Compound  Symmetry  Case  Functional  Remark  Result
diamond-cubic germanium  -  substitutional nitrogen atom (N_Ge), lowest-energy configuration for each charge state  DD-r²SCAN  -  (+/0) charge transition level above the VBM 0.13 eV; pressure dependence of the (+1/0) level above EV, d(ET − EV)/dP 11 meV/GPa; pressure coefficient of EC − ε(+1/0) 37 meV/GPa
β-Si3N4(0001) with 6.0 NH2 and 6.0 NH per nm², after replacing 0.7 NH2 per nm² by Br  -  1.50 nm² surface cell  r²SCAN+rVV10  -  ⟨q_Bader⟩ before modification, surface Si sites taking up 1 added Br 3.22 e; mean atoms-in-molecules (AIM) Bader charge after the modification for surface Si having 1 added Br in its coordination shell 3.12 e; mean d(Si–N) of intact back bonds, pre-modification, surface Si receiving 1 added Br 1.723 Å; mean bond distance from surface Si carrying 1 added Br to its back-bonded N neighbours, intact bonds, after modification 1.706 Å
4H-SiC  P63mc  interstitial Ir, net spin 0 μB at charge +1 and 1 μB at charge 0  HISS  such barriers missed their lab check, and real ones can be far lower  Marcus activation energy for hole capture by the defect in charge state 0 0.71 eV
reaction Ti(CH3CH(CH3)O)3(CH3C(CH3)O)* → Ti(CH3CH(CH3)O)3* + CH3C(CH3)O* on N/Ti-terminated TiN(100)  -  -  rev-vdW-DF2  -  length of the breaking Ti-O bond in the transition state 3.95 Å; magnitude of the imaginary frequency at the transition state in the rigid-slab approximation 30 1/cm; total net Bader charge of the adsorbed species in the TS geometry -0.51 e; ZPVE correction to the forward barrier height -0.07 eV
W(110) + 0.9 F nm⁻² (terrace)  -  etch step *WO2 + *F → WO2F(g) (the W is an adatom, and takes F from the terrace), 1.13 nm² surface cell  r²SCAN+rVV10  not checked against measurements; a higher saddle may lie on the way  barrier height 0.91 eV; reverse activation energy from the adsorbed products 1.06 eV
*CHOH → *HCO + *H on the Ni/Si-terminated NiSi(111) facet  -  -  harmonic transition-state theory on rev-vdW-DF2  this method missed its lab check on barriers  log10(kf/s⁻¹) at 200 °C 9.6; log10(kf/s⁻¹) at 300 °C 10.2; log10(kf/s⁻¹) at 400 °C 10.6; log10 of the reverse reaction rate per site in s⁻¹ at unit coverages and 300 °C -1.0
iridium (Ir)  Fm-3m  1/2⟨110⟩ pure edge dislocation, b = 1/2⟨110⟩, line direction ⟨112⟩, slip plane (111), periodic dislocation dipole, core separation 24 Å  r²SCAN on PBEsol geometries  not checked against measurements  dislocation line energy (core + elastic) 2.172 eV/Å
ZrO2 (polar orthorhombic, No. 29) doped with Gd on 6.25% of cation sites and F on 3.12% of anion sites  -  fully relaxed (zero stress), one Zr30Gd2O62F2 SQS realization, single ferroelectric domain, Voigt axes 1 ∥ long lattice vector and 3 ∥ P counted from fluorite  r2SCAN meta-GGA  not checked against measurements  e33 -1.40 C m⁻²; e31 -1.83 C m⁻²; e32 -1.73 C m⁻²; e15 -0.29 C m⁻²; e24 0.76 C m⁻²